Simulation summary

Within r²SCAN, SrCo2Ga9 intermetallic (P6/mmm, No. 191) is found to have a mean atomic volume of 17.1 A^3/atom.

Within r²SCAN, NaB3CN2 (Pm) (no spin) is found to have a mean atomic volume of 11.2 A^3/atom.

thallium mercury fluoride (TlHgF3) (Pm-3m, No. 221) was studied in r2SCAN+rVV10, where its mean atomic volume equals 18.2 A^3/atom.

Within r2SCAN+rVV10, lutetium gold telluride (LuAuTe2) (Pna2_1, No. 33) is found to have a mean atomic volume of 28.6 A^3/atom.

Within HSEsol, cesium potassium sodium antimonide (CsKNaSb) (P-3m1, No. 164) is found to have a mean atomic volume of 40.2 A^3/atom.

PdI3Cl (Cc, No. 9) was studied in r2SCAN+rVV10, where its mean atomic volume equals 31.2 A^3/atom.

Co7H (R-3) was studied in r²SCAN, where its mean atomic volume equals 9.8 A^3/atom.

Within r²SCAN, calcium nickel germanide (CaNi4Ge2) (I4/mcm, No. 140) is found to have a mean atomic volume of 14.1 A^3/atom.

rubidium iron oxide (Rb2FeO3) (P2_1/m, No. 11) was studied in r2SCAN+U, where its mean atomic volume equals 17.0 A^3/atom.

CeTl intermetallic (Cmcm, No. 63) was studied in r²SCAN, where its mean atomic volume equals 32.2 A^3/atom.

Within PBE, defect chalcopyrite ZnGa2S4 (I-4) is found to have a mean atomic volume of 21.6 A^3/atom.

VRh2Pd2 intermetallic (Cmmm, No. 65) was studied in r²SCAN, where its mean atomic volume equals 14.0 A^3/atom.